| compound | space group | theory | remark | formation energy per atom [eV per atom] |
|---|---|---|---|---|
| Ba2GaO3Cl | No. 129 | r2SCAN+D3(BJ) | - | -2.72 |
| Y6InBiC2 | No. 225 | AM05 | doubtful: it includes the strain energy of another functional's geometry | -0.62 |
| ZnCuIr4Sn4 | No. 12 | r2SCAN+SOC | doubtful: it includes the strain energy of another functional's geometry | -0.14 |
| HfTi2S3 | P-62c | PBEsol | - | -1.64 |
| NaBiTi2O6 | No. 99 | SevenNet-0 (machine-learned potential) | - | -2.47 |
| TiRu4Pt | No. 216 | HSE06 | doubtful: it includes the strain energy of another functional's geometry | 0.14 |
| Ta2RuAl | No. 71 | WC | - | -0.31 |
| IrPt4Al5 | No. 83 | TPSS | doubtful: it includes the strain energy of another functional's geometry | -0.92 |
| HfGe3O8 | No. 65 | r2SCAN | - | -2.30 |
| Au6Sn2Bi3Sb | Amm2 | MACE-MPA-0 (machine-learned potential) | - | -0.07 |
| Hf2ZnC | No. 194 | LDA | doubtful: it includes the strain energy of another functional's geometry | -0.56 |
| HfNiRhIn | No. 216 | HSE06 | - | -0.68 |
| Ga2SeS | No. 1 | PET-OMat-S+D3(BJ) (machine-learned potential) | - | -0.63 |
| La2Co2Al | Immm | r2SCAN+rVV10 | doubtful: it includes the strain energy of another functional's geometry | -0.13 |
| LaZnAuAg | No. 160 | SevenNet-l3i5 (machine-learned potential) | - | -0.48 |
| Ge3C | No. 166 | rVV10 | doubtful: it includes the strain energy of another functional's geometry | 0.58 |
| In2Al2N3Sb | No. 8 | PBEsol | - | -0.19 |
| BaHfN2 | P4/nmm | LDA | doubtful: it includes the strain energy of another functional's geometry | -1.69 |
| Be5STe4 | No. 44 | r2SCAN | - | -0.57 |
| ZrCo4Cu | No. 216 | AM05 | doubtful: it includes the strain energy of another functional's geometry | -0.16 |
| Li2CdI4 | Cmmm | r2SCAN | - | -1.23 |
| Ga6ScAlO12 | R-3 | BEEF-vdW | - | -2.14 |
| In2Al2P3As | No. 38 | PET-OMat-S (machine-learned potential) | - | -0.39 |
| Mg2Zn2STe3 | Pmm2 | r2SCAN | - | -0.89 |